At the rVV10 level, CaZnAsI (space group R3̄m) shows an electron effective mass m* of 0.11 m_0.